Q: What does SevenNet-l3i5 (machine-learned potential) give for Be3 Mg1 S2 Se2 [R3m, #160]?
A: The lowest optical phonon frequency at Γ (imaginary shown as negative) is 46.04 cm^-1.

Task: estimate the r²SCAN result for Hf3TaBi2P2 [P3m1].
Answer: lowest optical phonon frequency at Γ (imaginary shown as negative) 67.26 cm^-1